{"formula": "interstitial Se atom located within the sheet of suspended single-layer Janus 2H-MoSSe", "xc": "HSE06", "remark": "the same atoms are lower as another defect; not checked against measurements", "formation energy when neutral (from solid Se) [eV]": 6.42}